With DFT-HSE06, we obtain for the point defect Cu_Au (site 2 of 3) in tetragonal Au6Si [P4/mmm, No. 123] (1 out of 24) a mean density of states in a window of roughly ±0.4 eV centred on EF of 0.267 states/eV per atom.